Calculated properties

r²SCAN gives the (101̄0) Ba₆NiCu surface in P3̄1c (film 13.2 angstroms in thickness) an average nearest-neighbour interatomic distance of 3.101 Å, a slab thickness d between the centres of the outermost atoms of 11.23 Å and a shortest interatomic distance of 2.978 Å. r²SCAN+rVV10 gives a nanosheet of MoVSe₂Te₂ in Pm (1-layer) an average nearest-neighbour interatomic distance of 2.571 Å, a thickness excluding van der Waals radii of 3.417 Å, a unit cell dimension a of 3.427 Å and a cell length b of 5.994 Å.